r2SCAN+rVV10 predicts that a free-standing (011) film of 8 cation layers cut from polar orthorhombic (Pca21) ZrO2 (polar axis c, with 1 × (Cl⁻ added on the positive face and H⁺ added on the negative face) per 38 Å² cell) (remark: not checked against measurements; the bare film is only metastable; sensitive to the arrangement of H) has an IE shift vs. bare film (from bulk Ev, avg. of both faces) of 1.24 eV.
r2SCAN+rVV10 predicts that a freestanding Hf0.5Zr0.5O2 membrane with (001) faces and 6 cation layers, derived from the tetragonal P42/nmc polymorph (indexed on a 3.6 × 3.6 × 5.2 Å cell, Hf and Zr in alternate planes, with 2 HCl taken up on each face per 26 Å² cell) (remark: not checked against measurements; the bare film is only metastable; sensitive to the arrangement of H) has an IE shift vs. bare film (from bulk Ev, avg. of both faces) of 1.00 eV.
HSE06 on r2SCAN+rVV10 geometries predicts that an isolated slab with 6 metal-atom layers built from bulk ferroelectric Pca21 HfO2 in the (100) orientation (polar axis c, with 4 H2O taken up on each face per 25 Å² cell) (remark: not checked against measurements; the bare film is only metastable; some molecules are loosely bound and turn easily; sensitive to the arrangement of H) has an IE shift vs. bare film (from bulk Ev, avg. of both faces) of -2.40 eV.